Computed values

Compound & Symmetry & Case & Method & Volume [Å³/atom] \\
\hline
NiRh$_{2}$Zn$_{3}$ & No. 123 & - & DFT-r2SCAN & 12.7 \\
Sn$_{2}$Ge$_{2}$S$_{3}$Se & No. 8 & (001)-plane biaxial strain: -2% & PET-OMat-S (machine-learned potential) & 23.7 \\